Formula, Symmetry, System, Functional, Remark, Result
α-quartz SiO2, "P3_221, #154", "point defect B_Si, charge 0, spin 1/2, about C1 symmetry", DD-PBE0 on HSE06 geometries, -, N↑ − N↓ summed over all B atoms 0.00 electrons; N↑ − N↓ summed over all O atoms 1.00 electrons; N↑ − N↓ summed over all Si atoms 0.00 electrons
Si, -, "B_Si–Mn_i, charge +1, spin 5/2, about C3v symmetry", HSE, -, N↑ − N↓ summed over all B atoms 0.05 electrons; N↑ − N↓ summed over all Mn atoms 4.12 electrons; N↑ − N↓ summed over all Si atoms 0.82 electrons
β-Si3N4, "P6_3/m, #176", "B_Si–O_N, charge -1, spin 1/2, on the N site with 3 Si at a mean 1.74 Å, about C1 symmetry", PBEsol on HSE06 geometries, this charge is never the stable one, N↑ − N↓ summed over all B atoms 0.44 electrons; N↑ − N↓ summed over all N atoms 0.27 electrons; N↑ − N↓ summed over all O atoms 0.01 electrons; N↑ − N↓ summed over all Si atoms 0.28 electrons
h-BN, P63/mmc, "vacancy of N, at the measured lattice, charge 0, spin 1/2, about Cs symmetry", r2SCAN on HSE06 geometries, -, N↑ − N↓ summed over all B atoms 0.88 electrons; N↑ − N↓ summed over all N atoms 0.12 electrons
monoclinic HfO2, "P2_1/c, #14", "point defect B_i, charge +2, spin 1/2, about C1 symmetry", r2SCAN on HSE06 geometries, this charge is never the stable one, N↑ − N↓ summed over all B atoms 0.50 electrons; N↑ − N↓ summed over all Hf atoms 0.16 electrons; N↑ − N↓ summed over all O atoms 0.34 electrons
4H-SiC, -, "B_Si–O_i, 4H polytype, charge 0, spin 1/2, on the hexagonal site of Si, about C1 symmetry", r2SCAN on HSE06 geometries, -, N↑ − N↓ summed over all B atoms 0.02 electrons; N↑ − N↓ summed over all C atoms 0.86 electrons; N↑ − N↓ summed over all O atoms 0.07 electrons; N↑ − N↓ summed over all Si atoms 0.05 electrons